Relaxed structures from a DFT study of Ge on C's site at the 90° Shockley partial in C (Fd-3m)

They can include metastable forms and reference structures, such as a clean host or a free molecule. Learned potentials proposed many of the starting structures, and made any amorphous part.

The defect in the dipole's cell (C575Ge), relaxed in r2SCAN:
576
Lattice="12.3639 -12.4029 0.0097 13.8274 12.4029 -0.0127 0 0 10.0687" pbc="T T T"
C 12.93 -10.568 0.016
C 14.34 -10.036 0.017
C 9.924 -8.516 0.014
C 14.28 -8.492 0.012
C 11.37 -7.988 0.013
C 15.702 -7.961 0.009
C 6.918 -6.461 0.011
C 11.345 -6.435 0.009
C 15.69 -6.435 0.008
C 12.803 -5.922 0.009
C 12.822 -4.377 0.008
C 17.148 -4.412 0.008
C 14.288 -3.871 0.007
C 18.594 -3.932 0.02
C 5.4 -3.846 0.003
C 9.899 -3.84 0.005
C 18.634 -2.405 0.032
C 22.837 -2.441 0.004
C 9.961 -2.287 0.008
C 14.356 -2.328 0.005
C 2.36 -1.813 0.016
C 11.479 -1.789 0.007
C 15.828 -1.832 -0.001
C 2.197 -0.246 0.033
C 11.629 -0.244 0.017
C 0.71 0.264 0.016
C 4.98 0.317 0.046
C 13.114 0.26 0.004
C 13.247 1.806 0.006
C 17.631 1.762 0.018
C 22.426 1.766 0.005
C 4.834 1.892 0.007
C 8.996 1.928 0.018
C 14.731 2.316 0.004
C 23.844 2.329 0.017
C 10.428 2.375 0.007
C 19.225 3.846 0.047
C 10.484 3.899 0.006
C 14.806 3.862 0.004
C 11.93 4.393 0.004
C 16.288 4.372 0.005
C 20.757 4.352 0.008
C 7.638 5.943 -0.001
C 11.954 5.924 0.004
C 16.311 5.928 0.003
C 9.081 6.429 0.013
C 13.398 6.44 0.001
C 17.782 6.451 0.005
C 9.08 7.934 0.027
C 13.383 7.981 -0.001
C 17.764 8.014 -0.002
C 10.508 8.449 0.002
C 14.82 8.507 -0.001
C 14.758 10.053 -0.002
C 11.863 10.534 -0.008
C 20.081 -1.974 0.135
C 8.775 0.446 0.174
C 19.096 2.298 0.191
C 20.417 -0.513 0.428
C 7.273 0.457 0.843
C 21.906 -0.465 1.096
C 6.946 1.943 1.139
C 7.662 -3.812 1.234
C 7.674 -2.232 1.203
C 9.264 -1.74 1.249
C 18.094 -0.322 1.235
C 15.288 0.243 1.244
C 8.326 2.473 1.249
C 5.482 4.457 1.231
C 10.769 -10.587 1.274
C 12.187 -10.051 1.277
C 12.114 -8.503 1.271
C 16.426 -8.47 1.262
C 9.153 -8.023 1.269
C 13.548 -7.98 1.27
C 9.131 -6.447 1.265
C 13.528 -6.438 1.268
C 17.842 -6.441 1.256
C 19.285 -5.961 1.267
C 6.176 -5.933 1.271
C 10.605 -5.923 1.268
C 14.973 -5.924 1.266
C 19.293 -4.463 1.279
C 10.62 -4.364 1.267
C 14.994 -4.39 1.266
C 6.169 -4.344 1.259
C 20.727 -3.986 1.321
C 12.105 -3.859 1.267
C 16.445 -3.894 1.265
C 16.505 -2.356 1.262
C 3.129 -2.319 1.275
C 12.172 -2.313 1.268
C 22.126 -1.962 1.265
C 17.955 -1.883 1.271
C 4.589 -1.76 1.283
C 13.662 -1.807 1.264
C 13.795 -0.263 1.257
C 4.437 -0.198 1.343
C 9.515 -0.191 1.312
C 24.748 0.242 1.25
C 2.893 0.293 1.304
C 10.973 0.281 1.283
C 11.098 1.83 1.269
C 15.423 1.789 1.266
C 2.716 1.856 1.269
C 21.545 2.227 1.263
C 12.56 2.329 1.266
C 16.925 2.283 1.275
C 4.102 2.403 1.26
C 17.01 3.848 1.268
C 21.495 3.82 1.26
C 12.631 3.871 1.263
C 8.346 3.957 1.259
C 9.784 4.422 1.264
C 14.095 4.381 1.262
C 18.509 4.374 1.289
C 9.8 5.931 1.27
C 14.121 5.926 1.261
C 18.522 5.941 1.273
C 11.237 6.435 1.264
C 15.581 6.446 1.26
C 11.227 7.958 1.264
C 15.563 7.998 1.259
C 12.65 8.489 1.259
C 17.018 8.532 1.259
C 12.594 10.03 1.253
C 14.004 10.566 1.256
C 13.858 12.136 1.256
C 20.728 -2.499 1.362
C 19.857 1.701 1.371
C 19.547 0.148 1.465
C 7.37 -0.159 2.317
C 22.494 0.193 2.442
C 6.206 2.469 2.435
C 12.933 -10.567 2.532
C 14.342 -10.034 2.535
C 9.908 -8.527 2.526
C 14.28 -8.493 2.529
C 11.363 -7.994 2.527
C 15.703 -7.967 2.525
C 6.917 -6.461 2.527
C 11.341 -6.441 2.526
C 15.689 -6.442 2.524
C 8.392 -5.922 2.52
C 12.8 -5.925 2.526
C 17.125 -5.939 2.519
C 12.821 -4.38 2.525
C 17.139 -4.429 2.524
C 8.396 -4.338 2.511
C 18.577 -3.965 2.529
C 14.286 -3.873 2.523
C 5.432 -3.815 2.523
C 9.892 -3.835 2.525
C 18.597 -2.48 2.539
C 22.831 -2.413 2.53
C 9.944 -2.278 2.53
C 14.354 -2.331 2.521
C 5.39 -2.218 2.515
C 2.352 -1.814 2.529
C 11.471 -1.786 2.532
C 15.818 -1.834 2.518
C 7.021 -1.697 2.451
C 15.942 -0.285 2.504
C 24.04 -0.296 2.483
C 2.191 -0.245 2.538
C 11.621 -0.244 2.546
C 17.399 0.187 2.477
C 0.715 0.265 2.522
C 13.116 0.261 2.531
C 17.635 1.738 2.544
C 13.246 1.806 2.526
C 22.338 1.759 2.497
C 4.81 1.942 2.526
C 8.964 1.877 2.517
C 14.728 2.313 2.523
C 23.803 2.32 2.509
C 10.412 2.352 2.525
C 10.475 3.888 2.522
C 14.807 3.862 2.521
C 6.202 3.965 2.473
C 20.754 4.35 2.525
C 11.926 4.387 2.521
C 16.291 4.373 2.522
C 7.632 4.452 2.51
C 11.951 5.92 2.521
C 16.314 5.933 2.52
C 7.639 5.95 2.522
C 9.083 6.429 2.534
C 13.396 6.439 2.519
C 17.789 6.464 2.523
C 13.381 7.98 2.517
C 17.774 8.034 2.517
C 10.503 8.46 2.528
C 14.817 8.506 2.516
C 14.753 10.052 2.513
C 11.853 10.543 2.509
C 8.822 0.317 2.553
C 19.244 2.23 2.611
C 19.256 3.823 2.556
C 9.082 7.931 2.55
C 19.98 -1.954 2.65
C 5.03 0.446 2.698
C 19.65 -0.464 2.941
C 6.521 0.453 3.376
C 18.143 -0.45 3.613
C 21.948 -0.32 3.739
C 6.849 1.932 3.671
C 10.744 -10.589 3.781
C 12.175 -10.053 3.786
C 12.108 -8.505 3.786
C 16.425 -8.464 3.788
C 9.159 -8.009 3.785
C 13.545 -7.982 3.786
C 9.137 -6.442 3.78
C 13.525 -6.441 3.785
C 17.845 -6.439 3.775
C 19.286 -5.952 3.789
C 6.176 -5.936 3.784
C 10.607 -5.921 3.783
C 14.97 -5.928 3.783
C 10.622 -4.364 3.782
C 14.99 -4.396 3.783
C 19.293 -4.449 3.798
C 6.169 -4.348 3.779
C 20.728 -3.963 3.821
C 12.106 -3.859 3.783
C 16.437 -3.904 3.781
C 7.658 -3.813 3.769
C 16.49 -2.379 3.78
C 3.119 -2.326 3.781
C 12.176 -2.315 3.784
C 7.666 -2.229 3.751
C 17.924 -1.933 3.769
C 22.094 -1.898 3.78
C 4.557 -1.76 3.779
C 13.665 -1.808 3.781
C 9.225 -1.741 3.809
C 13.8 -0.263 3.783
C 4.288 -0.191 3.84
C 15.284 0.242 3.769
C 24.735 0.245 3.753
C 2.843 0.288 3.806
C 10.922 0.288 3.818
C 11.087 1.83 3.788
C 15.427 1.789 3.779
C 2.712 1.86 3.786
C 12.554 2.326 3.781
C 16.943 2.288 3.777
C 21.582 2.292 3.787
C 4.103 2.419 3.786
C 8.29 2.392 3.759
C 17.015 3.847 3.779
C 21.524 3.85 3.778
C 8.328 3.921 3.768
C 12.629 3.87 3.78
C 9.774 4.404 3.78
C 14.093 4.381 3.777
C 18.517 4.358 3.79
C 5.485 4.454 3.752
C 9.794 5.921 3.786
C 14.12 5.926 3.777
C 18.525 5.936 3.78
C 11.235 6.429 3.78
C 15.579 6.446 3.776
C 11.225 7.955 3.779
C 15.561 7.996 3.773
C 12.649 8.49 3.774
C 17.013 8.531 3.773
C 12.593 10.034 3.77
C 14.005 10.568 3.77
C 13.86 12.138 3.76
C 20.719 -2.457 3.855
C 9.369 -0.195 3.858
C 20.12 1.727 3.852
C 20.497 0.175 3.985
C 6.428 -0.178 4.83
C 12.93 -10.567 5.047
C 14.34 -10.036 5.049
C 9.914 -8.522 5.044
C 14.28 -8.492 5.045
C 11.365 -7.991 5.044
C 15.703 -7.96 5.043
C 6.918 -6.459 5.044
C 11.342 -6.438 5.043
C 15.69 -6.434 5.042
C 8.394 -5.925 5.036
C 12.801 -5.923 5.043
C 17.131 -5.929 5.036
C 12.821 -4.378 5.042
C 17.148 -4.41 5.042
C 8.401 -4.347 5.027
C 14.287 -3.872 5.041
C 5.4 -3.844 5.037
C 9.898 -3.841 5.039
C 22.827 -2.424 5.035
C 5.342 -2.29 5.028
C 9.96 -2.288 5.042
C 14.355 -2.329 5.039
C 2.36 -1.812 5.05
C 11.478 -1.79 5.041
C 15.827 -1.834 5.032
C 6.797 -1.723 4.962
C 15.991 -0.291 5.002
C 24.089 -0.288 5.014
C 17.545 0.192 4.961
C 22.641 0.19 4.98
C 0.709 0.265 5.049
C 13.113 0.259 5.037
C 17.676 1.74 5.002
C 13.244 1.806 5.037
C 22.371 1.764 5.038
C 4.835 1.892 5.041
C 19.25 2.229 5.037
C 14.726 2.314 5.031
C 23.814 2.33 5.035
C 6.208 2.45 4.968
C 10.427 2.375 5.041
C 19.259 3.825 5.041
C 10.483 3.899 5.04
C 14.805 3.862 5.034
C 6.198 3.955 5.001
C 7.631 4.442 5.024
C 11.929 4.393 5.038
C 16.289 4.373 5.032
C 20.754 4.354 5.035
C 7.638 5.944 5.033
C 11.953 5.924 5.037
C 16.311 5.93 5.033
C 9.08 6.432 5.046
C 13.397 6.441 5.035
C 17.782 6.457 5.033
C 13.382 7.982 5.033
C 17.764 8.017 5.03
C 10.503 8.458 5.033
C 14.819 8.508 5.033
C 14.757 10.054 5.032
C 11.856 10.541 5.025
C 18.595 -3.928 5.053
C 18.632 -2.398 5.062
C 20.077 -1.939 5.15
C 2.197 -0.245 5.066
C 11.628 -0.245 5.051
C 4.981 0.317 5.08
C 8.996 1.928 5.053
C 9.077 7.94 5.059
C 8.775 0.446 5.208
C 20.406 -0.457 5.44
C 7.273 0.457 5.877
C 21.902 -0.449 6.125
C 7.674 -2.232 6.237
C 6.946 1.943 6.174
C 10.77 -10.585 6.295
C 12.188 -10.05 6.3
C 12.114 -8.502 6.302
C 16.426 -8.47 6.296
C 9.154 -8.021 6.301
C 13.548 -7.98 6.302
C 9.131 -6.446 6.298
C 13.528 -6.438 6.301
C 17.842 -6.44 6.289
C 19.285 -5.959 6.3
C 6.176 -5.933 6.301
C 10.606 -5.923 6.301
C 14.973 -5.924 6.3
C 19.292 -4.461 6.311
C 10.62 -4.363 6.3
C 14.994 -4.39 6.299
C 6.169 -4.344 6.292
C 20.724 -3.977 6.346
C 12.105 -3.859 6.301
C 16.445 -3.894 6.299
C 7.662 -3.811 6.267
C 16.505 -2.356 6.296
C 3.129 -2.318 6.309
C 12.173 -2.313 6.302
C 17.955 -1.884 6.303
C 22.119 -1.949 6.297
C 4.589 -1.76 6.317
C 13.663 -1.807 6.297
C 9.264 -1.74 6.284
C 13.797 -0.263 6.29
C 18.098 -0.323 6.266
C 9.516 -0.191 6.346
C 15.291 0.243 6.272
C 24.747 0.244 6.28
C 2.893 0.293 6.338
C 10.973 0.281 6.318
C 19.856 1.707 6.32
C 11.098 1.83 6.304
C 15.425 1.789 6.277
C 2.716 1.856 6.302
C 21.55 2.23 6.301
C 12.56 2.328 6.299
C 16.929 2.283 6.27
C 4.102 2.404 6.293
C 8.326 2.473 6.283
C 17.011 3.848 6.284
C 21.496 3.822 6.291
C 12.631 3.871 6.296
C 8.345 3.958 6.293
C 9.784 4.422 6.297
C 14.095 4.381 6.294
C 18.51 4.375 6.289
C 5.482 4.458 6.265
C 9.8 5.932 6.302
C 14.121 5.926 6.293
C 18.522 5.942 6.287
C 11.237 6.436 6.296
C 15.581 6.446 6.292
C 11.226 7.96 6.294
C 15.563 7.998 6.292
C 12.649 8.49 6.291
C 17.018 8.532 6.292
C 12.593 10.031 6.285
C 14.004 10.567 6.288
C 13.857 12.137 6.287
C 20.721 -2.483 6.383
C 4.437 -0.198 6.377
C 19.55 0.153 6.491
C 7.37 -0.159 7.351
C 8.396 -4.337 7.544
C 5.39 -2.219 7.549
C 7.021 -1.698 7.485
C 15.946 -0.281 7.536
C 24.046 -0.299 7.514
C 17.404 0.195 7.502
C 22.51 0.188 7.482
C 17.602 1.763 7.53
C 22.401 1.77 7.524
C 14.735 2.314 7.55
C 19.09 2.305 7.454
C 23.837 2.322 7.525
C 6.206 2.469 7.47
C 19.22 3.848 7.546
C 6.202 3.965 7.507
C 16.291 4.373 7.549
C 7.632 4.452 7.544
C 16.314 5.931 7.55
C 13.382 7.979 7.55
C 17.775 8.031 7.548
C 14.818 8.505 7.549
C 14.754 10.051 7.547
C 11.856 10.54 7.54
C 12.933 -10.568 7.563
C 14.341 -10.034 7.567
C 9.921 -8.519 7.555
C 14.28 -8.493 7.562
C 11.37 -7.99 7.558
C 15.702 -7.968 7.559
C 6.917 -6.462 7.559
C 11.345 -6.437 7.559
C 15.688 -6.442 7.558
C 8.395 -5.919 7.553
C 12.803 -5.923 7.559
C 17.123 -5.941 7.553
C 12.822 -4.378 7.559
C 17.137 -4.431 7.558
C 18.573 -3.97 7.563
C 14.288 -3.871 7.558
C 5.432 -3.817 7.557
C 9.893 -3.834 7.559
C 18.592 -2.489 7.571
C 22.835 -2.422 7.559
C 9.945 -2.277 7.564
C 14.356 -2.329 7.555
C 2.352 -1.815 7.562
C 11.472 -1.785 7.566
C 15.82 -1.832 7.551
C 2.191 -0.245 7.572
C 11.622 -0.243 7.58
C 0.715 0.264 7.555
C 8.822 0.317 7.588
C 13.118 0.262 7.564
C 13.25 1.806 7.557
C 4.809 1.942 7.56
C 8.965 1.877 7.551
C 10.414 2.352 7.559
C 10.476 3.888 7.556
C 14.809 3.862 7.551
C 11.926 4.387 7.555
C 20.757 4.351 7.551
C 11.951 5.92 7.554
C 7.639 5.95 7.555
C 9.083 6.431 7.565
C 13.397 6.438 7.552
C 17.79 6.458 7.551
C 9.082 7.933 7.579
C 10.505 8.457 7.556
C 19.977 -1.981 7.671
C 5.03 0.445 7.732
C 19.673 -0.511 7.971
C 6.52 0.453 8.41
C 18.15 -0.442 8.648
C 6.849 1.932 8.705
C 10.761 -10.591 8.815
C 12.183 -10.053 8.821
C 12.111 -8.504 8.82
C 16.424 -8.465 8.823
C 9.182 -7.976 8.818
C 13.547 -7.982 8.821
C 9.15 -6.427 8.814
C 13.527 -6.44 8.819
C 17.844 -6.441 8.809
C 19.285 -5.954 8.823
C 6.175 -5.94 8.819
C 10.614 -5.911 8.817
C 14.97 -5.927 8.817
C 19.293 -4.453 8.832
C 10.626 -4.359 8.816
C 14.991 -4.395 8.817
C 6.168 -4.35 8.813
C 12.109 -3.856 8.817
C 16.438 -3.904 8.816
C 7.658 -3.814 8.803
C 16.492 -2.377 8.815
C 3.119 -2.328 8.815
C 12.178 -2.312 8.819
C 7.666 -2.23 8.786
C 17.928 -1.931 8.805
C 22.117 -1.931 8.814
C 4.558 -1.761 8.813
C 13.667 -1.806 8.815
C 9.225 -1.74 8.843
C 21.987 -0.378 8.78
C 13.802 -0.261 8.817
C 15.287 0.245 8.803
C 24.742 0.242 8.788
C 2.842 0.287 8.84
C 11.09 1.83 8.822
C 15.429 1.793 8.813
C 2.711 1.859 8.82
C 12.559 2.327 8.815
C 16.934 2.298 8.811
C 4.102 2.419 8.821
C 8.29 2.392 8.793
C 21.78 2.355 8.806
C 8.328 3.921 8.802
C 12.631 3.87 8.814
C 17.007 3.851 8.813
C 21.571 3.878 8.81
C 9.774 4.404 8.813
C 14.096 4.38 8.812
C 18.501 4.36 8.823
C 5.485 4.453 8.787
C 9.794 5.921 8.819
C 14.121 5.925 8.811
C 18.522 5.933 8.815
C 11.236 6.428 8.813
C 15.58 6.443 8.81
C 11.227 7.951 8.811
C 15.562 7.994 8.808
C 12.651 8.488 8.808
C 17.014 8.526 8.807
C 12.596 10.031 8.803
C 14.008 10.566 8.804
C 13.863 12.136 8.795
C 20.73 -3.973 8.855
C 20.726 -2.476 8.888
C 4.288 -0.192 8.875
C 9.37 -0.195 8.892
C 10.924 0.288 8.852
Ge 20.086 1.713 8.869
C 20.574 -0.019 9.047
C 6.428 -0.178 9.865
C 6.796 -1.724 9.996
C 15.99 -0.288 10.039
C 17.536 0.202 10.01
C 22.657 0.174 10.018
C 6.207 2.449 10.002
C 6.198 3.954 10.036
C 8.397 -5.922 10.072
C 17.13 -5.931 10.071
C 8.401 -4.346 10.062
C 5.342 -2.291 10.062
C 24.098 -0.295 10.053
C 7.631 4.441 10.059
